An O atom (bonded to 3 In and 1 Zn at 2.06 to 2.24 Å) in amorphous InGaZnO4 (defect-free, quenched sample 8) was studied in LAK on r2SCAN geometries (remark: such values missed their lab check; a learned potential made the glass; the sign means little, as η is near 1), where its C_Q(¹⁷O) equals -2.88 MHz.